Formula  Space group  Case  Theory  Remark  Lowest optical phonon at the zone centre (negative if imaginary) [cm⁻¹]
Nb4Ta2C3  Cm, monoclinic  -  MACE-MPA-0 (machine-learned potential)  -  114.8
TaSiC2  P3m1, trigonal  -  MACE-MPA-0 (machine-learned potential)  -  35.31
Al3P2As  P3m1, trigonal  -  PBE+D3  -  78.66
alpha-bismuth triselenide  -  -  PET-OMat-S+D3(BJ) (machine-learned potential)  -  41.27
ordered Sn1.5Ge0.5C  P3m1, trigonal  -  MACE-MPA-0 (machine-learned potential)  -  45.69
BiCa4As  I4mm, tetragonal  2 GPa  DFT-PBEsol  -  73.20
ordered PtGe0.4Si0.6  P4/mmm, tetragonal  -  SevenNet-0 (machine-learned potential)  doubtful: it relaxed to a cell whose proportions differ from the given one's by over 8%  -77.31
D022 titanium trialuminide  -  -  DFT-PBE  -  194.9
HgZn7S6Te2  P3m1  -  Stillinger-Weber (force field)  -  26.73
MoIrO5  Amm2, orthorhombic  -  SevenNet-0 (machine-learned potential)  -  81.82
AlAg  P-6m2, hexagonal  -  MACE-MPA-0 (machine-learned potential)  -  116.1
Zn3STe2  P3m1, trigonal  -  PET-OMAD-S+D3(BJ) (machine-learned potential)  -  35.26
Cu2Te (cuprous telluride)  Fm-3m, cubic  9 GPa  PET-OMat-S (machine-learned potential)  -  123.3
Au7Ni  Fm-3m, cubic  -  DFT-PBE  -  34.69
zinc-blende mercuric selenide  -  (001)-plane biaxial strain: -0.75%  PET-OMAD-S (machine-learned potential)  -  124.9
TiSiO4  Cmmm  -1% biaxial strain in the (001) plane  rigid-ion Morse (force field)  -  -64.05